Computed values

We ran DFT-HSE06 on BaTe3O9 [P21/m] and found that its formation enthalpy is -1.28 eV atom⁻¹. We ran DFT-r2SCAN on RbNa9Pt14Cu5Au [C2/m] and found that its average volume per atom is 17.4 Å³/atom. When Rh4GeO8 [F-43m] is calculated with DFT-HSE06, the formation enthalpy is -0.98 eV atom⁻¹. We ran DFT-r2SCAN on the Cs6Pd3C4 (02-21) surface [R-3] (remark: perhaps lowered by a distortion) and found that its surface energy γ is 0.37 J/m^2. When the LiLaPd6B (311) surface [F-43m] is calculated with DFT-r2SCAN, the surface energy γ is 1.43 J/m^2. We ran DFT-r2SCAN on the Ni2TiSn (111) surface [P4/mmm] (ISPIN = 1) and found that its work function is 4.23 eV. When Na3Y7Ge2S8 [P1] is calculated with HSEsol, the average volume per atom is 22.3 Å³/atom. We ran r2SCAN+rVV10 on Na21Sr2O(CN2)11(NH2) [P1] and found that its average volume per atom is 12.9 Å³/atom. We ran DFT-r2SCAN on AcRu2Ge2 [Pnma] and found that its average volume per atom is 20.7 Å³/atom. We ran DFT-HSE06 on ordered Ba0.5Ca0.5O2 [C2/m] and found that its computed E_g is 4.11 eV. When the CuAg3Zn2 (20-1) surface [C2/m] is calculated with DFT-r2SCAN, the surface energy γ is 1.11 J/m^2. We ran r2SCAN+U on Mn3In3TiSbO12 [R3] and found that its E_hull (compound itself excluded from the hull) is 21 meV atom⁻¹.